First-principles data

| Crystal | Space group | System | Theory | Calculated band-gap energy [eV] |
|---|---|---|---|---|
| Al₂PAs | P4̄m2 | uniaxial strain ε = +1.2% along [001] | r²SCANh | 2.00 |
| ZrCuAl | Imma | - | DFT-r2SCAN | 0.00 |
| TaSiP | P4/nmm | lattice fixed to that of TaSiAs | HSEsol | 0.00 |
| NiPtLaSi | R3m | - | DFT-r2SCAN | 0.00 |
| W₂NbC₂N | Amm2 | - | PBEsol+DMFT | 0.00 |
| Ca2Ga2In | Immm | - | DFT-HSE06 | 0.00 |
| AuCoSe2 | P63/mmc | - | M11-L | 0.78 |
| Ca3Cd2Cu2As4 | P-3m1 | -2.25% biaxial strain in the (11-20) plane | HISS | 1.02 |
| WC-type ZrSe | P-6m2 | - | DFT-HSE06 | 0.00 |
| Ga₄TeS₃ | P3m1 | - | r²SCAN+D3(BJ) | 0.60 |
| Sn₂AuPd₃ | P3̄m1 | - | HISS | 0.00 |
| Ge₅SiN₈ | F4̄3m | under biaxial strain of -1.5% in the (111) plane | DFT-HSE06 | 3.32 |